Calculated properties

According to optB88-vdW on rev-vdW-DF2 geometries, an ordered monolayer of the carboxylic acid C11H5F17O2 (R-COOH → RCOO* + H*, R = 1H,1H,2H,2H-perfluorodecyl, H* on a surface anion) on clean rutile TiO₂(110) (remark: not checked against measurements; sensitive to the slab's thickness; a small difference, which magnifies errors; at one density or more, protons moved, so the layer isn't quite the equation's product) has a reaction energy per added molecule (on going from 2.61 to 3.49 per nm², negative if favourable) of -2.0 eV.

At the r2SCAN on HSE06 geometries level, Ca on Hf's site next to Nb on Hf's site in monoclinic HfO2 [P21/c] (charge -2, spin 1/2, about C1 symmetry, nucleus: Nb with 7 O at 1.95 to 2.27 Å, part of the defect and with the most spin) (remark: transition-metal guests' couplings missed their lab check; much of the isotropic part may be the PAW potential's error; the PAW potential put a test molecule's isotropic part far off; the orbital term is left out, and may be large; in a test radical the isotropic part was over 25% off the all-electron value) shows an isotropic ⁹³Nb hyperfine coupling a of -276 MHz.